Computed values

At the transition-state theory on optB88-vdW//r²SCAN+rVV10 level, RuO4 adsorbed on a full inhibitor layer of (dimethylamino)trimethylsilane (bound by SiMe3(NMe2) → SiC5H14N* + ½ H2; 1.9 per nm²) on clean (0001) facet of Ru (1.57 nm² of surface per supercell) (remark: not checked against measurements; the inhibitors move aside, over an unknown barrier; with estimated vibrations) shows an Arrhenius desorption activation energy of the intact molecule at 250 °C of 2.35 eV, a log10 of the molecular desorption rate constant in s⁻¹ at 150 °C of -10.3, a log10 of the molecular desorption rate constant in s⁻¹ at 250 °C of -4.9 and a log10 of the molecular desorption rate constant in s⁻¹ at 350 °C of -1.3. At the transition-state theory on r²SCAN+rVV10 level, tetrakis(dimethylamido)hafnium adsorbed on a full inhibitor layer of 1,2,4-triazole (bound by triazole + OH* → C2H2N3* + H2O; 3.4 per nm²) on amorphous SiO2 with 4.1 OH per nm² (1.45 nm² cell) (remark: not checked against measurements; one patch of a glass that a learned potential made; the slab has a lower form; with estimated vibrations) shows an Arrhenius desorption activation energy of the intact molecule at 250 °C of 0.99 eV, a log10 of the prefactor of molecular desorption in s⁻¹ at 250 °C of 21.8, a log10 of the molecular desorption rate constant in s⁻¹ at 150 °C of 10.0 and a log10 of the molecular desorption rate constant in s⁻¹ at 250 °C of 12.3. At the transition-state theory on HSE06-D3(BJ)//r²SCAN+rVV10 level, H2O adsorbed on a full inhibitor layer of methanesulfonic acid (bound by MeSO3H + NH2* → CH3SO3* + NH3; 3.4 per nm²) on a-Si3N4 with 4.3 NH2/nm² and 4.3 NH/nm² (1.16 nm² of surface per supercell) (remark: r2SCAN+rVV10 missed its lab check on layers' densities and losses; one patch of a glass that a learned potential made; the slab has a lower form) shows an Arrhenius desorption activation energy of the intact molecule at 250 °C of 0.45 eV, a log10 of the molecular desorption rate constant in s⁻¹ at 150 °C of 10.2, a log10 of the molecular desorption rate constant in s⁻¹ at 250 °C of 11.2, a log10 of the molecular desorption rate constant in s⁻¹ at 350 °C of 11.9 and a log10 of the molecular desorption rate constant in s⁻¹ at 450 °C of 12.4. According to transition-state theory on rev-vdW-DF2//r²SCAN+rVV10, MoOF4 adsorbed on a full inhibitor layer of acetylacetone (enol) (bound by Hacac → C5H7O2* + ½ H2; 2.7 per nm²), less one molecule per cell, on bare W(110) (1.48 nm² cell) (remark: not checked against measurements; its electronic state is in doubt; with estimated vibrations) has an Arrhenius desorption activation energy of the intact molecule at 400 °C of 3.90 eV, a log10 of the molecular desorption rate constant in s⁻¹ at 250 °C of -19.1, a log10 of the molecular desorption rate constant in s⁻¹ at 400 °C of -10.7 and a log10 of the molecular desorption rate constant in s⁻¹ at 550 °C of -5.4.